DFT results

We ran r2SCAN + SOC on B2 AuZn (Pm-3m) (remark: not checked against measurements; the lattice has imaginary phonons at 295 K in one or more functionals) and found that its ballistic conductance per unit area across the (001) plane is 0.898 ×10¹⁵ S/m², its ballistic conductance per unit area across the (110) plane is 0.882 ×10¹⁵ S/m², its ballistic conductance per unit area across the (111) plane is 0.918 ×10¹⁵ S/m² and its ⟨G/A⟩ in the ballistic limit, averaged over all plane normals is 0.894 ×10¹⁵ S/m².

When an O atom (bonded to 1 In, 2 Ga and 1 Zn; 3.94 Å from the defect) at interstitial H (charge -1; as H on metal; nearest metals Ga at 1.9 Å, In at 1.9 Å, Ga at 3.2 Å, Ga at 3.2 Å and Ga at 3.4 Å) in non-crystalline InGaZnO4 is calculated with r2SCAN (remark: such values missed their lab check; a learned potential made the glass; usually not the lowest form at this charge; includes a lasting rearrangement of the glass), the ¹⁷O NMR quadrupolar coupling parameter C_Q is 3.08 MHz and the electric field gradient asymmetry parameter is 0.36.

We ran detailed balance with unit sticking on rev-vdW-DF2 on the NHNH/Rh(211) adsorption system (remark: this method missed its lab check on binding energies) and found that its log10 of the desorption rate constant in s⁻¹ at 200 °C is -9.6, its log10 of the desorption rate constant in s⁻¹ at 300 °C is -4.9 and its log10 of the desorption rate constant in s⁻¹ at 400 °C is -1.6.

We ran CCSD(T)//ωB97X-D3(BJ) on the bimolecular gas-phase insertion step SiH2 + Ti(CH3)Cl3 → Ti(SiH2CH3)Cl3 (remark: the same calculation in ωB97M-V missed its lab check on activation energies; its basis overbinds saddles with such heavy atoms, so the barrier is probably too low) and found that its enthalpy of activation at 298 K (singlet pathway, from separated reactants) is -0.9 kJ/mol.

We ran r2SCAN ΔSCF on an O atom (bonded to 4 Al at 1.77 to 2.22 Å; 5.4 Å into the amorphous Al2O3 from the electrode's outer plane) in a stack of sandwich of non-crystalline Al2O3 between tungsten (110) slabs enriched in oxygen by 6.2 atoms per nm² (remark: atoms' shifts narrowly missed their lab check; one small model of the interface; the stack has a lower, rebuilt form; the shift's zero is unsure by a few tenths of an eV) and found that its E_B − ⟨E_B⟩ for O 1s (average taken in amorphous Al2O3, 3–5.5 Å from the metal) is -0.10 eV.

When the reaction Ru(tmm)(CO)3 → Ru(tmm)(CO)2* + CO (Ru(tmm)(CO)3 = tricarbonyl(trimethylenemethane)ruthenium) at a full inhibitor layer of trichloro(propyl)silane (bound by Si(nPr)Cl3 + H* → SiC3H7Cl2* + HCl; 2.6 per nm²) on a-Si3N4 slab terminated by NH2 (4.3 nm⁻²) and NH (4.3 nm⁻²) (lateral cell area 1.16 nm², under 10 Pa of gas) is calculated with transition-state theory on optB88-vdW//r2SCAN+rVV10 (remark: not checked against measurements; a higher saddle may lie on the way; from a constrained structure, not a true saddle; its edge-sharing tetrahedra may be unusually reactive; one patch of a glass that a learned potential made; the slab has a lower form; with estimated vibrations), the base-10 logarithm of the per-site net rate in s⁻¹ at 150 °C, assuming no competing reactions is -20.3, the base-10 logarithm of the per-site net rate in s⁻¹ at 250 °C, assuming no competing reactions is -16.4 and the base-10 logarithm of the per-site net rate in s⁻¹ at 350 °C, assuming no competing reactions is -13.8.

When an O atom (bonded to 4 In; 3.48 Å from the defect) at interstitial H (charge -1; as a hydroxyl; nearest metals In at 2.5 Å, In at 2.6 Å, In at 2.6 Å, In at 2.7 Å and In at 3.0 Å) in amorphous In-Zn oxide (In:Zn = 5:1) is calculated with r2SCAN (remark: not checked against measurements; a learned potential made the glass; it may ionize in a larger cell; metals trap two of the electrons, and in HSE06 such forms are almost never as stable as charge +1; includes a lasting rearrangement of the glass; without the cell's charged background, about 0.2 eV higher per unit of positive charge; with the core hole its sign may differ), the initial-state contribution to the O 1s binding energy shift from the average over O atoms in the defect-free film is 0.09 eV and the initial-state O 1s core-level binding energy shift relative to the same atom in the defect-free structure is 0.04 eV.

When an In atom (with a share of the trapped electrons; neighbours O at 2.10, 2.11, 2.11, 2.15 and 2.53 Å; nearest metal In at 2.88 Å; 6.21 Å from the defect) at interstitial H (charge -1; as a hydroxyl; nearest metals Zn at 2.2 Å, In at 2.4 Å, In at 2.6 Å, Ga at 2.7 Å and Zn at 3.2 Å) in amorphous In-Ga-Zn oxide (In:Ga:Zn = 4:1:1) is calculated with r2SCAN (remark: not checked against measurements; a learned potential made the glass; the structure isn't a minimum in HSE06; metals trap two of the electrons, and in HSE06 such forms are almost never as stable as charge +1; includes a lasting rearrangement of the glass; without the cell's charged background, about 0.2 eV higher per unit of positive charge; with the core hole its sign may differ), the initial-state contribution to the In 1s binding energy shift from the average over In atoms in the defect-free film is 0.12 eV and the initial-state In 1s core-level binding energy shift relative to the same atom in the defect-free structure is 0.40 eV.

When Si–N bond cleavage by HF together with H3O⁺ in the silicon nitride cluster model SiH(OH)2-NHSiH3 in aqueous solution (explicit solvation by 3 extra waters, 1 molar etchant in preassociated form, associative channel) is calculated with ωB97M-V/C-PCM//B3LYP-D4 (remark: this method missed its lab check; the change with temperature is unreliable; ωB97M-V's Si-N barriers are far below those from measured etch rates), the log₁₀(k_TST/s⁻¹) per bond (80 °C, [preassociated etchant] = 1 M) is 8.2.

When anion dissociation (WOCl3⁻ → WOCl2⁻ + Cl, gas phase) is calculated with ωB97M-V//ωB97X-D3(BJ) (remark: not checked against measurements), the dissociation energy (T = 0 K) is 4.25 eV.

We ran scalar-relativistic r2SCAN on an isolated pair of neutral Tc and Ag atoms (lowest electronic state found) and found that its relative energy E_rel of the second-lowest vs. the lowest electronic configuration found at 1.5 Å is 0.16 eV, its relative energy E_rel of the second-lowest vs. the lowest electronic configuration found at 1.6 Å is 0.65 eV, its relative energy E_rel of the second-lowest vs. the lowest electronic configuration found at 1.8 Å is 0.11 eV, its relative energy E_rel of the second-lowest vs. the lowest electronic configuration found at 2 Å is 0.11 eV, its relative energy E_rel of the second-lowest vs. the lowest electronic configuration found at 2.2 Å is 0.09 eV and its relative energy E_rel of the second-lowest vs. the lowest electronic configuration found at 2.4 Å is 0.05 eV.

We ran ωB97M-V//ωB97X-D3(BJ) on gaseous GeCl2(NEtMe) (name: dichloro(ethylmethylamido)germanium) (remark: not checked against measurements) and found that its E(neutral) − E(anion) with both at the neutral equilibrium geometry is 2.15 eV, its adiabatic electron affinity (EA_a) is 3.08 eV and its anion vertical electron detachment energy (VEDE) is 3.84 eV.